the acidic hydrolysis of Si(NHSiH3)2(OH)-OSiH3 (a SiON cluster model) at the Si-O bond by H3O⁺ in aqueous solution (3 further explicit waters, etchant at 1 mol/L, associative path) was studied in LC-ωPBE-D3(BJ)/SMD//B3LYP-D4 (remark: this method missed its lab check), where its Gibbs free energy of the reactant complex relative to the separated reactants at 25 °C equals 25.9 kJ/mol, its G(TS1) − G(separated reactants) for Si–O formation at 25 °C equals 53.1 kJ/mol, its relative free energy ΔG of the adduct IM1 at 25 °C (separated reactants taken as zero) equals 28.9 kJ/mol, its Gibbs free energy change from the isolated reactants to the second transition state (involving 3 H transfers) at 25 °C equals 58.8 kJ/mol, its free energy of intermediate 2 (an adduct) with respect to the isolated reactants at 25 °C equals 1.4 kJ/mol and its Gibbs energy of the third activated complex (Si-O bond forming) minus the summed Gibbs energies of the individual reactants at 25 °C equals 46.2 kJ/mol.
Within ωB97M-V/SMD//B3LYP-D4, the aqueous oxidation of the Si-Si bond of Si(OSiH3)3-SiH3 (a cluster model of silicon under its native oxide) by peracetic acid (3 further explicit waters, etchant at 1 mol/L, multistep oxidation) (remark: this method missed its lab check) is found to have a Gibbs free energy of the reactant complex relative to the separated reactants at 25 °C of 26.6 kJ/mol, a Gibbs free energy of the intermediate (adduct) relative to the separated reactants at 25 °C of 72.0 kJ/mol, a Gibbs free energy of TS2 (Si–O bond formation, Si–Si and O–O bond cleavage, 2 H transfers) relative to the separated reactants at 25 °C of 85.5 kJ/mol and a G_rel of the product complex (25 °C, reference: infinitely separated reactants) of -522.0 kJ/mol.